Formula  Symmetry  lab value  Method  Result
CaPdF$_6$  R-3  density 3.8 g/cm³ (LiSbF6 type, direct density measurement)  r2SCAN+rVV10  density 3.98 g/cm³; energy above competing phases -75 meV/atom; cohesive energy 4.05 eV/atom
CuAlSi2P4  I-4  -  r2SCAN+rVV10  density 3.06 g/cm³; cohesive energy 4.36 eV/atom
Ce2PtSi3  P6/mmm  -  DFT (r2SCAN)  density 7.36 g/cm³; energy above competing phases -67 meV/atom; cohesive energy 5.66 eV/atom; states at Fermi level 0.66 per eV per atom
BaRh$_3$Bi$_2$  P6/mmm  -  DFT (r2SCAN)  density 10.49 g/cm³; cohesive energy 4.12 eV/atom; states at Fermi level 0.66 per eV per atom